First-principles data

Task: estimate the r²SCAN result for Li8NbO6 (P-1, no. 2) (absolute temperature 300 K).
Answer: lattice thermal conductivity within one 100 nm grain (a) 3.3 W/(m K), lattice thermal conductivity within one 100 nm grain (b) 3.3 W/(m K) and lattice thermal conductivity within one 100 nm grain (c) 3.6 W/(m K)